Formula & Space group & System & Method & Formation energy from the elements [eV per atom] \\
\hline
Re₂₃OsAl₂₄Si₂₄H & P1, No. 1 & no spin & r2SCAN & -0.4 \\